{"compound": "OH⁻ + GaF fragmentation channel in DEA to gaseous GaF(OH)", "method": "B2GP-PLYP-D3(BJ)//ωB97X-D3(BJ)", "remark": "not checked against measurements", "0 K thermochemical threshold energy [eV]": 0.19}
{"compound": "gas-phase dissociative ionization e⁻ + HfCl2(NMe2) → HfCl2 + NMe2⁺ + 2 e⁻", "method": "CCSD(T)//ωB97X-D3(BJ)", "remark": "not checked against measurements; spin-contaminated; a ground state's spin is unsure; the ion is taken intact, though it has a lower isomer", "0 K thermochemical threshold energy [eV]": 13.05}
{"compound": "the gas-phase dissociative ionization e⁻ + GaBr3(PMe3) → GaBr3⁺ + PMe3 + 2 e⁻", "method": "PBE0-D3(BJ)//ωB97X-D3(BJ)", "remark": "not checked against measurements", "0 K thermochemical threshold energy [eV]": 11.85}
{"compound": "the gas-phase dissociative electron attachment e⁻ + TeO2F2 → TeOF2⁻ + O", "method": "r2SCAN-D4//ωB97X-D3(BJ)", "remark": "not checked against measurements", "0 K thermochemical threshold energy [eV]": -0.13}
{"compound": "gas-phase ion-pair formation e⁻ + GeMe3(vinyl) → GeMe3⁺ + C2H3⁻ + e⁻", "method": "r2SCAN-D4//ωB97X-D3(BJ)", "remark": "not checked against measurements", "0 K thermochemical threshold energy [eV]": 9.40}
{"compound": "electron-impact fragmentation of PtOF gas into the cation PtF⁺ and the atomic anion O⁻", "method": "r2SCAN-D4//ωB97X-D3(BJ)", "remark": "not checked against measurements; a ground state's spin is unsure", "0 K thermochemical threshold energy [eV]": 13.22}
{"compound": "the gas-phase dissociative ionization e⁻ + CFCl3 → CCl3 + F⁺ + 2 e⁻", "method": "CCSD(T)//ωB97X-D3(BJ)", "0 K thermochemical threshold energy [eV]": 21.83}
{"compound": "gas-phase dissociative electron attachment e⁻ + SnMe3(NCO) → SnMe2(NCO)⁻ + CH3", "method": "B2GP-PLYP-D3(BJ)//ωB97X-D3(BJ)", "remark": "not checked against measurements", "0 K thermochemical threshold energy [eV]": 0.44}
{"compound": "NH2⁻ + AlH(NH2) fragmentation channel in DEA to gaseous AlH(NH2)2", "method": "r2SCAN-D4//ωB97X-D3(BJ)", "remark": "not checked against measurements", "0 K thermochemical threshold energy [eV]": 3.80}
{"compound": "gas-phase dissociative ionization e⁻ + SnMe3(GeH3) → SnMe2(GeH3) + CH3⁺ + 2 e⁻", "method": "B2GP-PLYP-D3(BJ)//ωB97X-D3(BJ)", "remark": "not checked against measurements", "0 K thermochemical threshold energy [eV]": 12.62}
{"compound": "gas-phase dissociative ionization e⁻ + Ti(vinyl)(OMe)3 → Ti(vinyl)(OMe)2⁺ (rearranged) + OCH3 + 2 e⁻", "method": "B2GP-PLYP-D3(BJ)//ωB97X-D3(BJ)", "remark": "not checked against measurements", "0 K thermochemical threshold energy [eV]": 10.60}
{"compound": "the gas-phase dissociative ionization e⁻ + TiFCl2 → TiFCl + Cl⁺ + 2 e⁻", "method": "r2SCAN-D4//ωB97X-D3(BJ)", "remark": "not checked against measurements", "0 K thermochemical threshold energy [eV]": 17.87}
{"compound": "gas-phase dipolar dissociation e⁻ + Ga(OAc) → Ga⁺ + OAc⁻ + e⁻", "method": "PBE0-D3(BJ)//ωB97X-D3(BJ)", "remark": "not checked against measurements", "0 K thermochemical threshold energy [eV]": 7.54}
{"compound": "gas-phase ion-pair formation e⁻ + SiMeCl3 → SiCl3⁻ + CH3⁺ + e⁻", "method": "B2GP-PLYP-D3(BJ)//ωB97X-D3(BJ)", "remark": "not checked against measurements", "0 K thermochemical threshold energy [eV]": 10.85}
{"compound": "gas-phase ion-pair formation e⁻ + tBu-dad → (CH3)3CNCHCNC(CH3)3⁺ + H⁻ + e⁻", "system": "parent molecule: 1,4-di-tert-butyl-1,4-diazabutadiene", "method": "ωB97M-V//ωB97X-D3(BJ)", "remark": "not checked against measurements", "0 K thermochemical threshold energy [eV]": 8.81}
{"compound": "the gas-phase dissociative ionization e⁻ + ZrCpH2 → ZrH2⁺ + Cp + 2 e⁻", "method": "CCSD(T)//ωB97X-D3(BJ)", "remark": "not checked against measurements", "0 K thermochemical threshold energy [eV]": 11.83}
{"compound": "NbF5⁻ + AsH3⁺ ion-pair channel of gas-phase NbF5(AsH3) under electron impact", "method": "ωB97M-V//ωB97X-D3(BJ)", "remark": "not checked against measurements", "0 K thermochemical threshold energy [eV]": 8.12}
{"compound": "gas-phase dissociative ionization e⁻ + InMe(NH3) → InMe⁺ + NH3 + 2 e⁻", "method": "B2GP-PLYP-D3(BJ)//ωB97X-D3(BJ)", "remark": "not checked against measurements", "0 K thermochemical threshold energy [eV]": 7.64}
{"compound": "gas-phase electron-impact dissociative ionization e + Rh(CO)(PH3) → Rh(CO)⁺ + PH3 + 2e", "method": "B2GP-PLYP-D3(BJ)//ωB97X-D3(BJ)", "remark": "not checked against measurements", "0 K thermochemical threshold energy [eV]": 9.50}
{"compound": "the gas-phase ion-pair formation e⁻ + TiCp(OH) → TiCp⁺ + OH⁻ + e⁻", "method": "ωB97M-V//ωB97X-D3(BJ)", "remark": "not checked against measurements", "0 K thermochemical threshold energy [eV]": 9.22}
{"compound": "gas-phase dissociative ionization e⁻ + AcOtBu → (CH3)3COCO + CH3⁺ + 2 e⁻", "system": "parent molecule: tert-butyl acetate", "method": "r2SCAN-D4//ωB97X-D3(BJ)", "0 K thermochemical threshold energy [eV]": 13.76}
{"compound": "gas-phase dissociative electron attachment e⁻ + BCl2(OSiMe3) → BCl(OSiMe3) + Cl⁻", "method": "B2GP-PLYP-D3(BJ)//ωB97X-D3(BJ)", "remark": "not checked against measurements", "0 K thermochemical threshold energy [eV]": 1.57}
{"compound": "gas-phase dissociative ionization e⁻ + NbMe4 → NbMe3 + CH3⁺ + 2 e⁻", "method": "r2SCAN-D4//ωB97X-D3(BJ)", "remark": "not checked against measurements", "0 K thermochemical threshold energy [eV]": 12.88}
{"compound": "gas-phase dissociative ionization e⁻ + Ru(C6H6)(C4H6) → Ru(C6H6)⁺ + 1,3-C4H6 + 2 e⁻", "system": "ligand: butadiene", "method": "ωB97M-V//ωB97X-D3(BJ)", "remark": "not checked against measurements", "0 K thermochemical threshold energy [eV]": 9.50}
{"compound": "gas-phase ion-pair formation e⁻ + GaMe2(NHMe) → GaMe(NHMe)⁺ + CH3⁻ + e⁻", "method": "r2SCAN-D4//ωB97X-D3(BJ)", "remark": "not checked against measurements", "0 K thermochemical threshold energy [eV]": 9.42}
{"compound": "the gas-phase dissociative electron attachment e⁻ + GaMe2(NHtBu) → GaMe(NHtBu)⁻ + CH3", "method": "ωB97M-V//ωB97X-D3(BJ)", "remark": "not checked against measurements", "0 K thermochemical threshold energy [eV]": 2.01}
{"compound": "gas-phase dissociative electron attachment e⁻ + WF5(SMe) → WF5⁻ + SMe", "method": "r2SCAN-D4//ωB97X-D3(BJ)", "remark": "not checked against measurements", "0 K thermochemical threshold energy [eV]": 0.52}
{"compound": "the gas-phase dissociative ionization e⁻ + Ru(allyl)Br(CO)3 → Ru(allyl)(CO)3 + Br⁺ + 2 e⁻", "method": "r2SCAN-D4//ωB97X-D3(BJ)", "remark": "not checked against measurements", "0 K thermochemical threshold energy [eV]": 14.76}
{"compound": "dipolar dissociation (DD) channel e + PH2(SiH3) → H⁻ + [PH(SiH3)]⁺ + e (gas phase, rearranged cation)", "method": "PBE0-D3(BJ)//ωB97X-D3(BJ)", "remark": "not checked against measurements", "0 K thermochemical threshold energy [eV]": 10.49}
{"compound": "gas-phase DEA reaction RuF3(OH) + e⁻ → RuF2(OH)⁻ + F", "method": "r2SCAN-D4//ωB97X-D3(BJ)", "remark": "not checked against measurements; a ground state's spin is unsure", "0 K thermochemical threshold energy [eV]": 1.80}
{"compound": "gas-phase dissociative ionization e⁻ + SnH2(OMe)2 → SnH(OMe)2⁺ + H + 2 e⁻", "method": "B2GP-PLYP-D3(BJ)//ωB97X-D3(BJ)", "remark": "not checked against measurements", "0 K thermochemical threshold energy [eV]": 10.27}
{"compound": "gas-phase DEA reaction GeH2F2 + e⁻ → GeHF2⁻ + H", "method": "PBE0-D3(BJ)//ωB97X-D3(BJ)", "remark": "not checked against measurements", "0 K thermochemical threshold energy [eV]": 0.85}